Relaxed structures from a DFT study of the ligand transfer F* + SiHCl(CH3)2 → H* + SiFCl(CH3)2, which hands H to a top Hf atom (originally bonded to 5 F and 3 O) on fluorinated monoclinic HfO2(-111), with 18.3 F per nm²

They can include metastable forms and reference structures, such as a clean host or a free molecule. Learned potentials proposed many of the starting structures, and made any amorphous part.

A slab (C2ClF48H7Hf36O48Si), relaxed in r2SCAN+rVV10 with the first 48 atoms held:
143
Lattice="11.8704 0 0 -4.9449 11.0328 0 0 0 27.5" pbc="T T F"
F 9.338 1.95 6.002
F 3.736 5.632 6
F -1.868 9.308 6
F 6.496 1.331 6.55
F 0.893 5.012 6.549
F 7.156 8.689 6.55
F 2.478 2.904 6.79
F 8.741 6.584 6.793
F 3.136 10.257 6.793
F -0.059 2.375 6.91
F 6.208 6.051 6.912
F 0.603 9.726 6.913
F 7.902 3.656 7.112
F 2.297 7.333 7.113
F -3.308 11.009 7.113
F 10.588 0.273 7.436
F 4.982 3.952 7.436
F -0.624 7.63 7.437
O 4.238 0.622 7.831
Hf 9.644 2.478 7.787
O -1.368 4.301 7.831
Hf 4.039 6.155 7.787
O 4.898 7.978 7.832
Hf -1.566 9.832 7.786
Hf 6.326 0.195 8.047
Hf 0.721 3.875 8.045
Hf 6.986 7.552 8.046
Hf 3.796 2.488 8.232
Hf -1.809 6.166 8.234
Hf 4.457 9.844 8.233
F 8.348 0.873 8.5
F 2.743 4.551 8.499
F -2.862 8.229 8.502
Hf 0.484 0.349 8.714
Hf 6.749 4.027 8.713
Hf 1.143 7.705 8.713
F 1.806 2.053 8.871
O 5.873 2.157 8.941
F 8.072 5.729 8.873
O 0.267 5.835 8.941
F 2.467 9.407 8.875
O 6.533 9.512 8.942
O -0.677 2.062 9.205
O 5.588 5.74 9.205
O -0.017 9.419 9.206
O 8.494 3.226 9.455
O 2.889 6.904 9.455
O -2.716 10.583 9.456
O 3.811 2.911 10.174
O -1.792 6.595 10.167
O 4.473 10.266 10.18
O 6.61 0.21 10.5
O 0.998 3.881 10.482
O 7.259 7.558 10.482
O 0.209 0.251 10.819
O 6.481 3.925 10.817
O 0.871 7.609 10.816
Hf 5.489 1.981 11.109
Hf -0.097 5.65 11.086
Hf 6.163 9.33 11.106
O 4.206 0.422 11.262
Hf -0.288 2.315 11.295
O -1.401 4.1 11.253
Hf 5.97 5.988 11.29
O 4.873 7.773 11.279
Hf 0.374 9.677 11.305
O 9.629 1.683 11.541
Hf 8.537 3.474 11.496
O 4.021 5.363 11.513
Hf 2.921 7.145 11.51
O -1.569 9.041 11.549
Hf -2.68 10.825 11.516
Hf 8.361 0.112 11.73
Hf 2.755 3.806 11.729
Hf -2.862 7.486 11.709
O 1.764 1.851 11.98
O 8.025 5.528 11.984
O 2.423 9.203 11.994
O 1.634 5.58 12.338
O -3.958 9.257 12.332
O 7.246 1.902 12.364
O -1.181 6.527 12.629
O 4.451 2.88 12.658
O 5.089 10.198 12.674
O -0.252 2.606 13.335
O 5.983 6.181 13.347
O 0.434 9.991 13.354
O 2.633 0.048 13.613
O 8.878 3.709 13.601
O 3.282 7.371 13.591
O -3.239 7.288 13.846
F 0.163 0.078 13.913
O 2.356 3.629 13.861
F 0.795 7.44 13.914
O 3.049 10.956 13.892
Hf 1.48 1.771 14.068
F 6.423 3.695 14.134
Hf 7.737 5.438 14.079
Hf 2.149 9.103 14.089
F -0.121 4.916 14.315
F 6.2 8.534 14.31
F 5.493 1.322 14.431
Hf 7.619 1.91 14.604
Hf -1.182 6.966 14.566
Hf 5.15 10.632 14.643
Hf 4.387 3.311 14.659
Hf 1.906 5.62 14.727
Hf -3.645 9.26 14.748
O 9.664 1.497 14.845
O -1.549 8.852 14.891
Hf -1.401 3.335 15.038
O 3.961 5.209 14.959
Hf 4.852 6.994 15.028
Hf -0.734 10.696 15.053
F 3.958 9.091 15.302
F 3.19 1.803 15.383
F -2.359 5.476 15.365
F 0.317 2.118 15.681
F 6.621 5.881 15.692
F 1.019 9.515 15.697
F 8.349 3.34 15.902
F 2.625 7.142 15.878
F -2.814 10.694 15.94
F 0.132 6.572 16.012
F 6.607 10.152 15.967
F 7.249 0.956 16.208
F 1.732 4.472 16.227
F 8.156 8.076 16.233
F 5.361 3.111 16.301
H 4.502 10.943 16.748
F -1.091 3.804 16.842
F 5.092 7.467 16.845
F 4.527 0.135 16.855
H 2.997 8.766 18.069
H 1.87 10.147 18.061
Si 4.192 10.909 18.24
H 7.961 2.025 18.41
H 9.717 2.26 18.508
C 2.786 9.747 18.499
C 8.89 1.615 18.806
Cl 5.911 10.154 19.061
H 2.627 9.613 19.571
H 8.838 1.623 19.898

A slab (C2ClF48H7Hf36O48Si), relaxed in r2SCAN+rVV10 with the first 48 atoms held:
143
Lattice="11.8704 0 0 -4.9449 11.0328 0 0 0 27.5" pbc="T T F"
F 9.338 1.95 6.002
F 3.736 5.632 6
F -1.868 9.308 6
F 6.496 1.331 6.55
F 0.893 5.012 6.549
F 7.156 8.689 6.55
F 2.478 2.904 6.79
F 8.741 6.584 6.793
F 3.136 10.257 6.793
F -0.059 2.375 6.91
F 6.208 6.051 6.912
F 0.603 9.726 6.913
F 7.902 3.656 7.112
F 2.297 7.333 7.113
F -3.308 11.009 7.113
F 10.588 0.273 7.436
F 4.982 3.952 7.436
F -0.624 7.63 7.437
O 4.238 0.622 7.831
Hf 9.644 2.478 7.787
O -1.368 4.301 7.831
Hf 4.039 6.155 7.787
O 4.898 7.978 7.832
Hf -1.566 9.832 7.786
Hf 6.326 0.195 8.047
Hf 0.721 3.875 8.045
Hf 6.986 7.552 8.046
Hf 3.796 2.488 8.232
Hf -1.809 6.166 8.234
Hf 4.457 9.844 8.233
F 8.348 0.873 8.5
F 2.743 4.551 8.499
F -2.862 8.229 8.502
Hf 0.484 0.349 8.714
Hf 6.749 4.027 8.713
Hf 1.143 7.705 8.713
F 1.806 2.053 8.871
O 5.873 2.157 8.941
F 8.072 5.729 8.873
O 0.267 5.835 8.941
F 2.467 9.407 8.875
O 6.533 9.512 8.942
O -0.677 2.062 9.205
O 5.588 5.74 9.205
O -0.017 9.419 9.206
O 8.494 3.226 9.455
O 2.889 6.904 9.455
O -2.716 10.583 9.456
O 3.813 2.909 10.169
O -1.794 6.597 10.167
O 4.472 10.27 10.182
O 6.61 0.204 10.496
O 0.996 3.876 10.47
O 7.256 7.565 10.482
O 0.21 0.252 10.818
O 6.478 3.924 10.816
O 0.872 7.609 10.814
Hf 5.507 1.972 11.092
Hf -0.103 5.648 11.083
Hf 6.155 9.334 11.108
O -1.397 4.097 11.249
O 4.211 0.422 11.269
Hf -0.291 2.313 11.294
Hf 5.973 5.991 11.292
O 4.868 7.774 11.281
Hf 0.372 9.67 11.299
O 9.634 1.686 11.542
Hf 8.533 3.474 11.51
O 4.025 5.358 11.524
Hf 2.921 7.139 11.508
O -1.575 9.043 11.539
Hf -2.679 10.827 11.513
Hf 8.358 0.126 11.744
Hf 2.739 3.807 11.708
Hf -2.865 7.488 11.709
O 1.764 1.852 11.985
O 8.02 5.535 11.977
O 2.43 9.197 11.992
O 1.632 5.573 12.319
O -3.96 9.264 12.336
O 7.252 1.901 12.355
O 4.435 2.869 12.633
O -1.177 6.533 12.629
O 5.083 10.208 12.68
O -0.247 2.595 13.344
O 5.995 6.224 13.349
O 0.411 9.928 13.349
O 2.639 0.048 13.616
O 8.926 3.758 13.591
O 3.277 7.341 13.605
O 2.373 3.632 13.85
O -3.232 7.298 13.842
F 0.161 0.084 13.916
F 6.44 3.732 13.94
F 0.818 7.411 13.925
O 3.027 10.962 13.893
Hf 1.491 1.774 14.08
Hf 7.757 5.445 14.08
Hf 2.152 9.101 14.073
F 5.482 1.239 14.313
F -0.105 4.914 14.316
F 6.194 8.552 14.317
Hf 4.44 3.293 14.575
Hf -1.163 6.958 14.568
Hf 5.132 10.648 14.647
Hf 7.526 1.91 14.722
Hf 1.926 5.597 14.742
Hf -3.655 9.264 14.739
O 9.61 1.503 14.888
O -1.564 8.835 14.924
Hf -1.409 3.323 15.022
O 4.01 5.16 14.982
Hf 4.862 6.98 15.021
Hf -0.736 10.667 15.042
F 3.95 9.082 15.287
F 3.243 1.835 15.38
F -2.359 5.508 15.382
F 0.321 2.099 15.686
F 6.611 5.825 15.69
F 1.017 9.479 15.691
F 8.32 3.387 15.887
F 2.703 7.067 15.924
F -2.815 10.713 15.932
F 5.741 2.912 16.026
F 0.166 6.564 16.013
F 6.606 10.176 15.969
F 7.267 0.81 16.235
F 1.752 4.443 16.235
F 8.11 8.089 16.232
H 4.508 10.87 16.748
F 4.549 0.152 16.829
F -1.077 3.84 16.806
F 5.172 7.518 16.822
H 2.986 8.717 18.116
H 1.976 10.182 18.165
Si 4.374 10.722 18.252
H 6.154 9.063 18.503
C 2.869 9.705 18.568
H 6.794 10.707 18.68
Cl 9.072 1.638 18.841
C 5.956 10.052 18.919
H 2.737 9.569 19.644
H 5.886 9.968 20.006

A slab (C2ClF48H7Hf36O48Si), relaxed in r2SCAN+rVV10 with the first 48 atoms held:
143
Lattice="11.8704 0 0 -4.9449 11.0328 0 0 0 27.5" pbc="T T F"
F 9.338 1.95 6.002
F 3.736 5.632 6
F -1.868 9.308 6
F 6.496 1.331 6.55
F 0.893 5.012 6.549
F 7.156 8.689 6.55
F 2.478 2.904 6.79
F 8.741 6.584 6.793
F 3.136 10.257 6.793
F -0.059 2.375 6.91
F 6.208 6.051 6.912
F 0.603 9.726 6.913
F 7.902 3.656 7.112
F 2.297 7.333 7.113
F -3.308 11.009 7.113
F 10.588 0.273 7.436
F 4.982 3.952 7.436
F -0.624 7.63 7.437
O 4.238 0.622 7.831
Hf 9.644 2.478 7.787
O -1.368 4.301 7.831
Hf 4.039 6.155 7.787
O 4.898 7.978 7.832
Hf -1.566 9.832 7.786
Hf 6.326 0.195 8.047
Hf 0.721 3.875 8.045
Hf 6.986 7.552 8.046
Hf 3.796 2.488 8.232
Hf -1.809 6.166 8.234
Hf 4.457 9.844 8.233
F 8.348 0.873 8.5
F 2.743 4.551 8.499
F -2.862 8.229 8.502
Hf 0.484 0.349 8.714
Hf 6.749 4.027 8.713
Hf 1.143 7.705 8.713
F 1.806 2.053 8.871
O 5.873 2.157 8.941
F 8.072 5.729 8.873
O 0.267 5.835 8.941
F 2.467 9.407 8.875
O 6.533 9.512 8.942
O -0.677 2.062 9.205
O 5.588 5.74 9.205
O -0.017 9.419 9.206
O 8.494 3.226 9.455
O 2.889 6.904 9.455
O -2.716 10.583 9.456
O 3.813 2.909 10.169
O -1.794 6.597 10.167
O 4.472 10.27 10.182
O 6.61 0.204 10.496
O 0.996 3.876 10.47
O 7.256 7.565 10.482
O 0.21 0.252 10.818
O 6.478 3.924 10.816
O 0.872 7.609 10.815
Hf 5.507 1.972 11.092
Hf -0.103 5.648 11.084
Hf 6.155 9.334 11.107
O -1.397 4.097 11.25
O 4.211 0.422 11.269
Hf -0.291 2.313 11.294
Hf 5.973 5.991 11.292
O 4.868 7.775 11.28
Hf 0.372 9.67 11.299
O 9.634 1.686 11.542
Hf 8.533 3.474 11.51
O 4.025 5.358 11.525
Hf 2.921 7.139 11.509
O -1.575 9.043 11.539
Hf -2.679 10.827 11.513
Hf 8.358 0.126 11.744
Hf 2.739 3.807 11.708
Hf -2.865 7.489 11.709
O 1.763 1.852 11.986
O 8.02 5.535 11.977
O 2.429 9.198 11.992
O 1.632 5.573 12.32
O -3.961 9.264 12.334
O 7.252 1.901 12.355
O 4.435 2.87 12.633
O -1.177 6.534 12.629
O 5.083 10.208 12.679
O -0.247 2.595 13.345
O 5.994 6.224 13.349
O 0.41 9.927 13.349
O 2.639 0.047 13.617
O 8.925 3.756 13.591
O 3.277 7.342 13.605
O 2.373 3.632 13.85
O -3.232 7.298 13.841
F 0.161 0.083 13.915
F 6.44 3.733 13.94
F 0.818 7.411 13.925
O 3.027 10.962 13.892
Hf 1.49 1.774 14.08
Hf 7.756 5.445 14.08
Hf 2.151 9.101 14.073
F 5.482 1.24 14.313
F -0.106 4.913 14.315
F 6.194 8.553 14.316
Hf 4.44 3.293 14.575
Hf -1.163 6.957 14.568
Hf 5.132 10.647 14.645
Hf 7.527 1.91 14.72
Hf 1.926 5.596 14.742
Hf -3.654 9.264 14.739
O 9.61 1.502 14.889
O -1.563 8.835 14.923
Hf -1.409 3.322 15.024
O 4.009 5.16 14.982
Hf 4.862 6.98 15.021
Hf -0.736 10.667 15.044
F 3.95 9.082 15.286
F 3.243 1.834 15.38
F -2.361 5.509 15.382
F 0.32 2.097 15.686
F 6.61 5.824 15.69
F 1.017 9.48 15.691
F 8.321 3.387 15.887
F 2.702 7.067 15.924
F -2.815 10.712 15.933
F 5.741 2.913 16.027
F 0.165 6.563 16.013
F 6.606 10.176 15.969
F 7.267 0.809 16.233
F 1.751 4.441 16.234
F 8.109 8.088 16.231
H 4.507 10.866 16.745
F 4.55 0.155 16.83
F -1.073 3.845 16.805
F 5.174 7.521 16.821
H 2.986 8.737 18.148
H 1.981 10.205 18.19
Si 4.382 10.739 18.25
H 6.158 9.078 18.509
C 2.877 9.73 18.59
H 6.806 10.722 18.667
Cl 9.088 1.663 18.818
C 5.966 10.072 18.917
H 2.755 9.607 19.669
H 5.9 9.998 20.005

A slab (C2ClF48H7Hf36O48Si), relaxed in r2SCAN+rVV10 with the first 48 atoms held:
143
Lattice="11.8704 0 0 -4.9449 11.0328 0 0 0 27.5" pbc="T T F"
F 9.338 1.95 6.002
F 3.736 5.632 6
F -1.868 9.308 6
F 6.496 1.331 6.55
F 0.893 5.012 6.549
F 7.156 8.689 6.55
F 2.478 2.904 6.79
F 8.741 6.584 6.793
F 3.136 10.257 6.793
F -0.059 2.375 6.91
F 6.208 6.051 6.912
F 0.603 9.726 6.913
F 7.902 3.656 7.112
F 2.297 7.333 7.113
F -3.308 11.009 7.113
F 10.588 0.273 7.436
F 4.982 3.952 7.436
F -0.624 7.63 7.437
O 4.238 0.622 7.831
Hf 9.644 2.478 7.787
O -1.368 4.301 7.831
Hf 4.039 6.155 7.787
O 4.898 7.978 7.832
Hf -1.566 9.832 7.786
Hf 6.326 0.195 8.047
Hf 0.721 3.875 8.045
Hf 6.986 7.552 8.046
Hf 3.796 2.488 8.232
Hf -1.809 6.166 8.234
Hf 4.457 9.844 8.233
F 8.348 0.873 8.5
F 2.743 4.551 8.499
F -2.862 8.229 8.502
Hf 0.484 0.349 8.714
Hf 6.749 4.027 8.713
Hf 1.143 7.705 8.713
F 1.806 2.053 8.871
O 5.873 2.157 8.941
F 8.072 5.729 8.873
O 0.267 5.835 8.941
F 2.467 9.407 8.875
O 6.533 9.512 8.942
O -0.677 2.062 9.205
O 5.588 5.74 9.205
O -0.017 9.419 9.206
O 8.494 3.226 9.455
O 2.889 6.904 9.455
O -2.716 10.583 9.456
O 3.813 2.91 10.169
O -1.794 6.596 10.168
O 4.472 10.269 10.182
O 6.61 0.204 10.496
O 0.995 3.877 10.471
O 7.257 7.564 10.483
O 0.21 0.251 10.819
O 6.478 3.924 10.816
O 0.872 7.609 10.815
Hf 5.504 1.972 11.093
Hf -0.102 5.649 11.085
Hf 6.157 9.333 11.108
O 4.21 0.421 11.267
Hf -0.291 2.313 11.293
O -1.398 4.098 11.252
Hf 5.972 5.991 11.294
O 4.869 7.775 11.28
Hf 0.373 9.67 11.301
O 9.633 1.685 11.541
Hf 8.533 3.474 11.506
O 4.025 5.36 11.526
Hf 2.921 7.143 11.51
O -1.574 9.042 11.541
Hf -2.678 10.826 11.513
Hf 8.358 0.122 11.741
Hf 2.741 3.808 11.709
Hf -2.864 7.487 11.711
O 1.764 1.852 11.982
O 8.02 5.533 11.98
O 2.429 9.199 11.995
O 1.632 5.576 12.322
O -3.959 9.262 12.338
O 7.251 1.9 12.354
O 4.434 2.868 12.633
O -1.176 6.532 12.632
O 5.085 10.208 12.679
O -0.246 2.599 13.341
O 0.414 9.935 13.349
O 5.994 6.223 13.351
O 2.639 0.049 13.615
O 8.915 3.746 13.593
O 3.277 7.349 13.605
O 2.371 3.634 13.848
O -3.232 7.294 13.848
F 0.161 0.085 13.916
F 6.435 3.729 13.947
F 0.816 7.413 13.931
O 3.029 10.962 13.891
Hf 1.492 1.774 14.075
Hf 7.752 5.444 14.081
Hf 2.15 9.104 14.084
F 5.482 1.249 14.323
F -0.105 4.913 14.323
F 6.194 8.554 14.316
Hf 4.435 3.296 14.581
Hf -1.165 6.962 14.572
Hf 5.132 10.647 14.644
Hf 7.535 1.914 14.692
Hf 1.93 5.602 14.738
Hf -3.655 9.266 14.74
O 9.617 1.508 14.871
O -1.566 8.839 14.921
Hf -1.409 3.326 15.013
O 4.005 5.165 14.979
Hf 4.861 6.985 15.03
Hf -0.735 10.672 15.049
F 3.953 9.092 15.295
F 3.233 1.837 15.379
F -2.35 5.491 15.38
F 0.324 2.106 15.682
F 6.612 5.821 15.692
F 1.004 9.487 15.689
F 8.308 3.379 15.888
F 2.701 7.073 15.917
F -2.818 10.713 15.933
F 5.707 2.937 16.048
F 0.152 6.566 16.021
F 6.602 10.178 15.971
F 7.272 0.839 16.225
F 1.74 4.448 16.232
F 8.114 8.091 16.234
F 4.54 0.172 16.83
F -1.129 3.761 16.836
F 5.196 7.522 16.819
H 4.513 10.922 16.76
Si 4.387 10.817 18.268
H 7.951 1.808 18.492
H 6.16 9.132 18.483
Cl 2.832 9.511 18.53
H 9.68 2.194 18.579
H 6.797 10.772 18.714
C 8.913 1.475 18.879
C 5.956 10.107 18.927
H 8.865 1.468 19.971
H 5.878 9.988 20.01
